{"compound": "β-Si3N4(10-10) terminated with 4.5 NH2 and 4.5 NH per nm², at an adsorbed HCl coverage of 3.0 per nm²", "system": "surface area of 1.32 nm² per cell", "method": "r2SCAN+rVV10", "remark": "from a provisional projection", "H-N ICOHP (avg.), added H attached to 1 N [eV]": -8.38, "mean H-N bond order (ICOBI) for added H bonded to 1 N": 0.78}